Relaxed structures from a DFT study of interstitial Zn at the Frank partial of vacancy type in Si (Fd-3m)

They can include metastable forms and reference structures, such as a clean host or a free molecule. Learned potentials proposed many of the starting structures, and made any amorphous part.

The defect in the dipole's cell (Si616Zn, charge -2), relaxed in r2SCAN:
617
Lattice="21.269 -20.057 -2.2998 19.0102 20.057 1.6686 0 0 15.3992" pbc="T T T"
Si 31.865 -7.048 -0.568
Si 34.033 -6.03 -0.598
Si 34.054 -3.634 -0.625
Si 29.649 -3.196 -0.629
Si 36.288 -2.778 -0.629
Si 22.99 -13.405 -0.361
Si 23.019 -11.059 -0.364
Si 29.717 -10.603 -0.449
Si 25.241 -10.204 -0.393
Si 25.268 -7.861 -0.392
Si 20.739 -7.303 -0.356
Si 27.439 -6.88 -0.434
Si 27.563 -4.52 -0.417
Si 22.935 -4.225 -0.36
Si 18.596 -1.137 -0.361
Si 18.44 -17.278 -0.343
Si 20.711 -16.531 -0.348
Si 20.738 -14.184 -0.342
Si 16.186 -13.32 -0.305
Si 16.2 -10.958 -0.295
Si 18.482 -10.342 -0.329
Si 18.499 -8.023 -0.335
Si 14.018 -6.881 -0.292
Si 20.733 -4.996 -0.35
Si 14.035 -4.547 -0.326
Si 16.342 -4.169 -0.341
Si 22.737 -1.945 -0.281
Si 11.76 -9.717 -0.2
Si 11.728 -7.33 -0.165
Si 24.841 -1.119 -0.206
Si 7.359 -6.055 -0.084
Si 24.851 1.15 -0.14
Si 7.393 -3.639 -0.041
Si 9.661 -2.889 -0.047
Si 2.822 -0.385 0.042
Si 27.128 1.381 0.01
Zn 27.812 -1.753 0.13
Si 7.31 0.434 0.131
Si 9.545 -0.353 0.244
Si 30.765 0.371 1.075
Si 32.994 -0.415 1.201
Si 30.771 -3.909 1.317
Si 32.931 -2.848 1.301
Si 13.178 -1.368 1.282
Si 39.708 -0.379 1.301
Si 37.463 0.396 1.276
Si 30.723 -6.322 1.355
Si 15.456 -1.136 1.44
Si 30.627 2.907 1.367
Si 32.891 3.664 1.359
Si 32.922 6.078 1.402
Si 26.369 -13.27 1.538
Si 26.401 -10.898 1.524
Si 28.579 -9.893 1.485
Si 28.62 -7.51 1.473
Si 24.12 -7.164 1.538
Si 26.31 -3.881 1.518
Si 15.425 1.13 1.534
Si 28.556 7.353 1.481
Si 28.522 9.739 1.516
Si 21.863 -17.291 1.574
Si 24.12 -16.497 1.569
Si 17.319 -14.124 1.612
Si 24.142 -14.136 1.561
Si 19.595 -13.427 1.588
Si 19.622 -11.089 1.591
Si 21.876 -10.328 1.565
Si 15.108 -10.095 1.638
Si 21.894 -7.996 1.565
Si 15.107 -7.75 1.627
Si 17.397 -7.243 1.593
Si 17.42 -4.944 1.585
Si 24.122 -4.837 1.553
Si 19.64 -4.229 1.58
Si 12.965 -3.656 1.598
Si 19.604 -1.922 1.578
Si 21.746 -1.151 1.643
Si 17.533 1.951 1.607
Si 26.252 4.571 1.643
Si 26.267 6.903 1.607
Si 21.798 10.356 1.647
Si 24.08 10.977 1.613
Si 24.095 13.339 1.622
Si 12.834 -10.648 1.709
Si 21.709 1.15 1.682
Si 17.351 4.231 1.679
Si 23.949 4.179 1.662
Si 12.764 4.43 1.739
Si 19.554 5.005 1.67
Si 19.542 7.313 1.674
Si 14.981 7.817 1.713
Si 21.783 8.037 1.653
Si 15.015 10.177 1.711
Si 17.244 11.047 1.682
Si 17.277 13.4 1.678
Si 19.534 14.187 1.659
Si 19.566 16.537 1.664
Si 21.839 17.288 1.658
Si 8.414 -7 1.825
Si 10.658 -6.372 1.784
Si 10.661 -3.954 1.836
Si 25.97 -1.579 1.789
Si 23.859 1.904 1.778
Si 12.791 6.808 1.751
Si 10.56 10.607 1.761
Si 3.978 -3.556 1.908
Si 6.248 -2.807 1.9
Si 3.994 2.793 1.943
Si 10.689 3.147 1.933
Si 6.228 3.653 1.934
Si 6.241 6.045 1.909
Si 8.413 7.052 1.876
Si 6.195 -0.395 2.03
Si 27.644 0.139 2.027
Si 3.96 0.401 1.979
Si 10.565 0.679 2.225
Si 29.696 -0.668 2.921
Si 12.602 -0.119 3.149
Si 34.105 0.413 3.144
Si 34.057 -3.641 3.229
Si 29.599 -3.138 3.207
Si 36.288 -2.781 3.222
Si 36.334 -0.388 3.194
Si 31.859 -7.048 3.284
Si 34.034 -6.034 3.255
Si 34.036 2.823 3.265
Si 36.304 3.57 3.258
Si 29.626 3.981 3.327
Si 31.865 7.022 3.343
Si 29.717 -10.607 3.403
Si 27.485 -6.795 3.404
Si 27.522 -4.414 3.419
Si 16.449 -1.899 3.387
Si 29.62 6.397 3.384
Si 18.444 -17.274 3.508
Si 20.716 -16.524 3.502
Si 20.745 -14.174 3.508
Si 23 -13.389 3.488
Si 16.183 -13.323 3.545
Si 23.033 -11.037 3.484
Si 18.48 -10.344 3.521
Si 25.263 -10.168 3.453
Si 18.497 -8.025 3.516
Si 25.299 -7.807 3.453
Si 20.737 -7.303 3.496
Si 20.734 -4.995 3.502
Si 14.035 -4.547 3.524
Si 16.342 -4.17 3.51
Si 22.94 -4.227 3.492
Si 18.591 -1.136 3.493
Si 18.543 1.165 3.535
Si 14.216 1.587 3.453
Si 25.177 7.771 3.54
Si 25.173 10.115 3.529
Si 27.446 10.67 3.459
Si 16.198 -10.961 3.555
Si 14.017 -6.881 3.558
Si 22.726 -1.949 3.58
Si 20.688 1.935 3.595
Si 27.319 3.697 3.575
Si 13.964 3.874 3.639
Si 20.649 4.241 3.592
Si 16.155 4.825 3.615
Si 22.868 4.958 3.585
Si 16.149 7.154 3.629
Si 22.887 7.257 3.574
Si 18.378 7.997 3.604
Si 18.397 10.33 3.603
Si 13.871 10.899 3.64
Si 20.653 11.097 3.577
Si 13.903 13.277 3.627
Si 20.681 13.436 3.579
Si 16.133 14.145 3.606
Si 22.959 14.139 3.555
Si 16.16 16.507 3.596
Si 18.417 17.301 3.592
Si 11.759 -9.715 3.651
Si 11.728 -7.329 3.686
Si 24.817 -1.108 3.736
Si 24.847 1.16 3.738
Si 11.655 7.503 3.689
Si 11.695 9.891 3.681
Si 7.36 -6.054 3.765
Si 7.392 -3.638 3.808
Si 9.662 -2.888 3.803
Si 9.554 6.319 3.8
Si 2.821 -0.386 3.891
Si 0.577 0.39 3.866
Si 27.125 1.41 3.903
Si 7.363 2.869 3.864
Si 9.54 3.892 3.851
Si 7.312 0.435 3.98
Si 9.547 -0.35 4.093
Si 30.734 0.366 4.904
Si 32.973 -0.417 5.032
Si 30.738 -3.877 5.15
Si 32.916 -2.854 5.146
Si 13.177 -1.366 5.133
Si 37.471 0.399 5.128
Si 30.722 -6.307 5.21
Si 39.713 -0.379 5.154
Si 30.62 2.901 5.206
Si 32.888 3.654 5.205
Si 32.919 6.072 5.25
Si 28.578 -9.88 5.33
Si 28.62 -7.49 5.32
Si 15.455 -1.136 5.292
Si 28.554 7.357 5.332
Si 21.866 -17.289 5.423
Si 24.122 -16.494 5.418
Si 24.145 -14.132 5.41
Si 19.598 -13.423 5.437
Si 26.371 -13.263 5.386
Si 19.627 -11.084 5.44
Si 26.403 -10.887 5.374
Si 21.883 -10.318 5.414
Si 21.905 -7.985 5.414
Si 17.396 -7.244 5.444
Si 24.135 -7.142 5.388
Si 17.42 -4.945 5.435
Si 24.138 -4.813 5.407
Si 19.639 -4.229 5.431
Si 26.331 -3.864 5.378
Si 12.965 -3.654 5.447
Si 19.594 -1.923 5.433
Si 15.426 1.13 5.382
Si 28.52 9.742 5.368
Si 17.32 -14.122 5.461
Si 15.107 -10.096 5.488
Si 15.106 -7.751 5.478
Si 21.734 -1.153 5.5
Si 21.696 1.149 5.532
Si 17.535 1.951 5.456
Si 17.351 4.231 5.529
Si 23.945 4.191 5.515
Si 26.25 4.579 5.498
Si 19.553 5.005 5.52
Si 26.264 6.911 5.464
Si 19.542 7.313 5.524
Si 21.783 8.036 5.503
Si 21.798 10.356 5.497
Si 17.245 11.047 5.532
Si 24.08 10.979 5.462
Si 24.095 13.34 5.472
Si 17.278 13.4 5.527
Si 19.534 14.186 5.508
Si 19.566 16.537 5.515
Si 21.839 17.288 5.509
Si 12.833 -10.649 5.557
Si 10.658 -6.37 5.635
Si 26.088 -1.578 5.606
Si 23.836 1.921 5.636
Si 12.764 4.429 5.589
Si 12.792 6.808 5.601
Si 14.981 7.816 5.561
Si 15.014 10.177 5.56
Si 10.555 10.605 5.613
Si 8.413 -6.996 5.675
Si 10.661 -3.953 5.686
Si 6.249 -2.806 5.75
Si 8.414 7.048 5.728
Si 3.979 -3.555 5.758
Si 3.961 0.401 5.828
Si 3.995 2.792 5.794
Si 10.686 3.145 5.782
Si 6.227 3.651 5.786
Si 6.24 6.041 5.759
Si 6.198 -0.394 5.879
Si 27.693 0.14 5.874
Si 10.56 0.68 6.076
Si 29.731 -0.664 6.783
Si 36.326 -0.388 7.037
Si 12.6 -0.117 7
Si 34.09 0.412 6.983
Si 31.861 -7.041 7.136
Si 34.035 -6.035 7.104
Si 34.052 -3.64 7.077
Si 29.597 -3.135 7.075
Si 36.287 -2.781 7.071
Si 34.033 2.825 7.115
Si 36.303 3.571 7.107
Si 29.717 -10.595 7.25
Si 16.449 -1.899 7.24
Si 29.626 3.975 7.174
Si 29.621 6.393 7.23
Si 31.866 7.02 7.19
Si 20.717 -16.523 7.35
Si 23.001 -13.388 7.338
Si 23.034 -11.036 7.334
Si 25.262 -10.166 7.305
Si 25.3 -7.808 7.305
Si 20.743 -7.299 7.344
Si 27.489 -6.801 7.264
Si 27.527 -4.423 7.28
Si 22.941 -4.219 7.343
Si 14.216 1.588 7.302
Si 27.444 10.676 7.308
Si 18.446 -17.274 7.355
Si 20.746 -14.173 7.357
Si 16.186 -13.319 7.394
Si 16.201 -10.957 7.404
Si 18.484 -10.34 7.37
Si 18.502 -8.022 7.365
Si 14.017 -6.88 7.408
Si 20.738 -4.992 7.351
Si 14.035 -4.547 7.374
Si 16.342 -4.169 7.36
Si 22.759 -1.94 7.42
Si 18.592 -1.136 7.35
Si 18.538 1.165 7.386
Si 20.681 1.933 7.448
Si 27.321 3.68 7.42
Si 20.649 4.241 7.443
Si 22.866 4.961 7.441
Si 22.885 7.26 7.427
Si 25.173 7.779 7.391
Si 25.171 10.121 7.38
Si 20.653 11.097 7.427
Si 20.681 13.437 7.429
Si 22.959 14.139 7.405
Si 16.161 16.505 7.447
Si 18.419 17.301 7.443
Si 11.759 -9.715 7.499
Si 11.727 -7.329 7.534
Si 24.866 -1.115 7.511
Si 13.964 3.874 7.489
Si 16.154 4.826 7.464
Si 16.149 7.154 7.479
Si 11.656 7.503 7.539
Si 18.378 7.998 7.454
Si 11.697 9.891 7.531
Si 18.397 10.331 7.452
Si 13.875 10.898 7.492
Si 13.906 13.274 7.477
Si 16.133 14.142 7.455
Si 7.359 -6.054 7.616
Si 24.835 1.152 7.581
Si 7.393 -3.638 7.659
Si 9.661 -2.888 7.653
Si 2.826 -0.385 7.742
Si 0.583 0.392 7.715
Si 27.112 1.39 7.735
Si 7.364 2.868 7.713
Si 9.543 3.892 7.701
Si 9.558 6.319 7.651
Si 7.31 0.434 7.831
Si 9.545 -0.353 7.945
Si 30.745 0.372 8.762
Si 32.982 -0.415 8.885
Si 30.745 -3.875 9.011
Si 32.925 -2.85 9
Si 13.173 -1.367 8.983
Si 39.713 -0.379 8.998
Si 37.47 0.399 8.97
Si 30.723 -6.307 9.065
Si 15.45 -1.136 9.142
Si 30.624 2.912 9.06
Si 32.891 3.662 9.056
Si 32.921 6.078 9.1
Si 26.371 -13.263 9.236
Si 26.404 -10.887 9.224
Si 28.581 -9.882 9.184
Si 28.624 -7.492 9.179
Si 24.136 -7.142 9.239
Si 26.332 -3.861 9.232
Si 15.422 1.13 9.233
Si 28.552 7.362 9.175
Si 28.52 9.745 9.213
Si 21.865 -17.288 9.273
Si 24.122 -16.493 9.268
Si 17.324 -14.118 9.31
Si 24.145 -14.131 9.26
Si 19.601 -13.42 9.286
Si 19.629 -11.081 9.289
Si 21.885 -10.317 9.264
Si 15.11 -10.092 9.337
Si 21.907 -7.984 9.264
Si 15.108 -7.748 9.326
Si 17.399 -7.241 9.293
Si 17.423 -4.943 9.285
Si 24.14 -4.812 9.258
Si 19.645 -4.228 9.282
Si 12.964 -3.655 9.297
Si 19.619 -1.921 9.281
Si 21.766 -1.155 9.349
Si 17.53 1.952 9.306
Si 26.251 4.577 9.341
Si 26.264 6.909 9.307
Si 21.797 10.358 9.348
Si 24.08 10.98 9.314
Si 24.094 13.341 9.323
Si 12.836 -10.644 9.407
Si 26.089 -1.573 9.429
Si 21.694 1.147 9.383
Si 17.35 4.232 9.379
Si 23.947 4.183 9.364
Si 12.764 4.428 9.438
Si 19.552 5.006 9.37
Si 19.541 7.314 9.374
Si 14.982 7.817 9.412
Si 21.781 8.039 9.354
Si 15.016 10.177 9.411
Si 17.245 11.047 9.382
Si 17.277 13.4 9.378
Si 19.535 14.187 9.359
Si 19.568 16.536 9.364
Si 21.84 17.289 9.358
Si 8.413 -6.999 9.524
Si 10.658 -6.371 9.484
Si 10.659 -3.954 9.536
Si 23.835 1.91 9.486
Si 12.793 6.806 9.451
Si 10.562 10.612 9.463
Si 3.979 -3.555 9.608
Si 6.248 -2.806 9.6
Si 3.996 2.795 9.643
Si 10.689 3.146 9.633
Si 6.23 3.655 9.634
Si 6.243 6.049 9.609
Si 8.416 7.057 9.575
Si 6.196 -0.395 9.731
Si 27.696 0.145 9.712
Si 3.962 0.403 9.679
Si 10.563 0.679 9.925
Si 29.734 -0.643 10.64
Si 12.6 -0.118 10.85
Si 34.108 0.418 10.827
Si 34.055 -3.634 10.93
Si 29.608 -3.12 10.931
Si 36.289 -2.779 10.918
Si 36.336 -0.386 10.883
Si 31.859 -7.049 10.989
Si 34.032 -6.03 10.959
Si 34.042 2.829 10.96
Si 36.309 3.575 10.955
Si 29.624 4.001 11.015
Si 31.868 7.028 11.041
Si 29.716 -10.605 11.102
Si 27.49 -6.794 11.118
Si 27.53 -4.414 11.134
Si 16.45 -1.9 11.085
Si 29.62 6.411 11.075
Si 18.444 -17.271 11.207
Si 20.715 -16.523 11.2
Si 20.745 -14.173 11.207
Si 23.001 -13.387 11.188
Si 16.193 -13.312 11.243
Si 23.035 -11.035 11.184
Si 18.486 -10.337 11.22
Si 25.264 -10.165 11.156
Si 18.503 -8.019 11.214
Si 25.301 -7.804 11.158
Si 20.744 -7.299 11.194
Si 20.743 -4.992 11.203
Si 14.035 -4.547 11.223
Si 16.341 -4.17 11.208
Si 22.95 -4.223 11.198
Si 18.593 -1.136 11.189
Si 18.536 1.165 11.235
Si 14.215 1.587 11.153
Si 25.174 7.773 11.239
Si 25.172 10.117 11.229
Si 27.445 10.672 11.158
Si 16.204 -10.952 11.253
Si 14.017 -6.881 11.257
Si 22.786 -1.942 11.278
Si 20.679 1.934 11.297
Si 27.321 3.691 11.264
Si 13.964 3.874 11.339
Si 20.649 4.241 11.291
Si 16.154 4.826 11.315
Si 22.867 4.96 11.287
Si 16.149 7.154 11.329
Si 22.885 7.259 11.275
Si 18.378 7.997 11.304
Si 18.397 10.331 11.303
Si 13.873 10.898 11.342
Si 20.652 11.098 11.278
Si 13.903 13.276 11.331
Si 20.681 13.437 11.279
Si 16.133 14.144 11.306
Si 22.959 14.139 11.256
Si 16.161 16.507 11.295
Si 18.418 17.301 11.29
Si 11.759 -9.715 11.35
Si 11.728 -7.329 11.384
Si 24.902 -1.125 11.362
Si 24.834 1.143 11.429
Si 11.657 7.501 11.388
Si 11.697 9.889 11.381
Si 7.36 -6.054 11.466
Si 7.392 -3.638 11.508
Si 9.661 -2.887 11.503
Si 9.555 6.32 11.498
Si 2.821 -0.386 11.591
Si 0.577 0.392 11.565
Si 27.105 1.404 11.564
Si 7.364 2.869 11.563
Si 9.541 3.892 11.55
Si 7.312 0.435 11.68
Si 9.546 -0.351 11.794
Si 30.786 0.466 12.568
Si 32.992 -0.394 12.725
Si 30.77 -3.9 12.833
Si 32.923 -2.833 12.846
Si 13.177 -1.366 12.832
Si 37.465 0.402 12.825
Si 30.712 -6.326 12.912
Si 39.709 -0.378 12.85
Si 30.643 2.956 12.888
Si 32.908 3.68 12.902
Si 32.931 6.089 12.949
Si 28.575 -9.892 13.032
Si 28.616 -7.512 13.028
Si 15.455 -1.136 12.989
Si 28.553 7.356 13.031
Si 21.862 -17.291 13.123
Si 24.119 -16.497 13.117
Si 24.141 -14.137 13.11
Si 19.598 -13.424 13.137
Si 26.368 -13.27 13.085
Si 19.626 -11.085 13.139
Si 26.399 -10.897 13.076
Si 21.88 -10.323 13.114
Si 21.902 -7.989 13.114
Si 17.397 -7.243 13.142
Si 24.13 -7.152 13.092
Si 17.42 -4.945 13.133
Si 24.147 -4.822 13.115
Si 19.64 -4.229 13.128
Si 26.346 -3.888 13.105
Si 12.965 -3.654 13.147
Si 19.607 -1.922 13.121
Si 15.425 1.13 13.083
Si 28.52 9.741 13.067
Si 17.321 -14.12 13.161
Si 15.109 -10.095 13.187
Si 15.107 -7.75 13.176
Si 21.75 -1.153 13.183
Si 21.691 1.148 13.23
Si 17.534 1.951 13.158
Si 17.351 4.231 13.229
Si 23.948 4.184 13.21
Si 26.253 4.571 13.193
Si 19.553 5.005 13.22
Si 26.265 6.904 13.158
Si 19.542 7.313 13.224
Si 21.783 8.037 13.204
Si 21.798 10.356 13.197
Si 17.245 11.047 13.233
Si 24.08 10.978 13.162
Si 24.095 13.34 13.172
Si 17.278 13.4 13.227
Si 19.534 14.187 13.208
Si 19.566 16.537 13.214
Si 21.839 17.288 13.208
Si 12.834 -10.648 13.257
Si 10.658 -6.372 13.334
Si 26.12 -1.584 13.312
Si 23.833 1.912 13.327
Si 12.764 4.429 13.289
Si 12.793 6.807 13.301
Si 14.981 7.816 13.261
Si 15.015 10.176 13.262
Si 10.557 10.604 13.311
Si 8.413 -6.999 13.375
Si 10.661 -3.954 13.386
Si 6.249 -2.805 13.45
Si 8.413 7.049 13.424
Si 3.978 -3.555 13.458
Si 27.77 0.153 13.537
Si 3.959 0.401 13.527
Si 3.994 2.792 13.493
Si 10.686 3.145 13.482
Si 6.226 3.651 13.484
Si 6.239 6.042 13.458
Si 6.196 -0.394 13.579
Si 10.561 0.68 13.776
Si 29.879 -0.645 14.429
Si 36.325 -0.386 14.738
Si 12.601 -0.117 14.7
Si 34.092 0.419 14.69
Si 34.034 2.833 14.817
Si 36.303 3.573 14.807
Si 16.453 -1.899 14.935
Si 29.629 3.974 14.878
Si 29.623 6.392 14.93
Si 31.868 7.022 14.891
Si 14.216 1.588 15.003
Si 27.445 10.671 15.009
Si 18.541 1.164 15.087
Si 20.685 1.933 15.15
Si 27.323 3.679 15.119
Si 20.65 4.24 15.141
Si 22.869 4.956 15.136
Si 22.887 7.256 15.125
Si 25.176 7.772 15.089
Si 25.172 10.116 15.079
Si 20.653 11.098 15.127
Si 20.681 13.437 15.129
Si 22.959 14.139 15.105
Si 16.161 16.508 15.145
Si 18.418 17.302 15.141
Si 13.964 3.874 15.189
Si 16.154 4.825 15.164
Si 16.149 7.154 15.179
Si 11.655 7.502 15.237
Si 18.378 7.997 15.154
Si 11.697 9.89 15.23
Si 18.397 10.331 15.152
Si 13.874 10.9 15.191
Si 13.907 13.276 15.177
Si 16.133 14.144 15.154
Si 9.556 6.32 15.349
Si 0.577 0.39 15.415
Si 7.363 2.868 15.412
Si 9.541 3.892 15.4
